DFT results

| Crystal | Case | Theory | Remark | Result |
|---|---|---|---|---|
| an isolated pair of neutral Sc and Lu atoms | lowest electronic state found, relative to the separate atoms | scalar-relativistic CCSD(T) | not checked against measurements | E_int at R = 0.45 Å 2680.0 eV; E_int at R = 0.5 Å 1905.5 eV; E_int at R = 0.6 Å 1036.3 eV; E_int at R = 0.7 Å 600.1 eV; E_int at R = 0.8 Å 355.1 eV; E_int at R = 0.9 Å 215.0 eV |
| isolated V⁰–Ba⁰ atom pair | lowest electronic state found, relative to the separate atoms | scalar-relativistic LDA | not checked against measurements | E_int at R = 1.3 Å 44.35 eV; E_int at R = 1.4 Å 28.38 eV; E_int at R = 1.5 Å 17.84 eV; E_int at R = 1.6 Å 10.84 eV; E_int at R = 1.8 Å 3.257 eV; E_int at R = 2 Å 0.038 eV |